DFT results

compound & system & method & remark & result \\
\hline
aminated monoclinic HfO2(001), with 3.8 bridging NH2 and 3.8 bridging OH per nm² & surface N atom (bonded to 3 H and Hf; 1.0 Å above the adsorbate-free surface's top heavy atom) beside reacted H2O (split into OH (on Hf) and H (on N)), coverage 0.95 per nm² & PBEsol ΔSCF on r²SCAN+rVV10 geometries & its lab check passed, but had no case like this; the surface is metastable, as it has a lower form; other products may be lower & E$_{B}$(N 1s) (adsorbate-free surface E$_{vac}$ = 0, calibrated to one experimental line) 405.00 eV \\
distorted cubic TaN(100) without adsorbates & surface N atom (bonded to 4 Ta, and to Ta of the adsorbate; 0.4 Å above the adsorbate-free surface's top heavy atom) beside intact adsorbed Ta(NMe2)5, adsorption density 0.65 nm⁻² & r²SCAN ΔSCF on r²SCAN+rVV10 geometries & its lab check passed, but had no case like this; the thin slab distorts; the surface is metastable, as it has a lower form; partly dissociated, with a bond stretched by over 18%; the slab is probably too thin, so it may be 0.4 eV off & N 1s core-level binding energy relative to E$_{F}$ (calibrated against one experimental peak) 397.83 eV; nitrogen 1s core-electron binding energy shift (ΔCEBE) from the same level in the substrate -0.60 eV; N 1s BE shift from the substrate line (initial-state part only) -0.66 eV; final-state term of ΔE$_{B}$(N 1s) relative to the substrate peak 0.06 eV \\
bare β-Si3N4(10-10) & surface N atom (bonded to 3 Si; 2.0 Å below the adsorbate-free surface's top heavy atom; N-Si 1.73 to 1.75 Å) beside intact adsorbed O3, coverage 0.76 per nm² & HSE06 ΔSCF on r²SCAN+rVV10 geometries & its lab check passed, but had no case like this; a bond of the surface opens & E$_{B}$(N 1s) (adsorbate-free surface E$_{vac}$ = 0, calibrated to one experimental line) 403.20 eV; nitrogen 1s core-electron binding energy shift (ΔCEBE) from the same level in the substrate -0.39 eV \\
clean AlN(10-10) & surface N atom (bonded to 3 Al, and to Ti of the adsorbate; 0.1 Å above the adsorbate-free surface's top heavy atom) beside the adsorbed product of the step TiCl4 → TiCl3* + Cl*, adsorption density 1.08 nm⁻² & PBEsol ΔSCF on r²SCAN+rVV10 geometries & its lab check passed, but had no case like this; the product may have lower forms & E$_{B}$(N 1s) (adsorbate-free surface E$_{vac}$ = 0, calibrated to one experimental line) 401.67 eV; nitrogen 1s core-electron binding energy shift (ΔCEBE) from the same level in the substrate 0.31 eV \\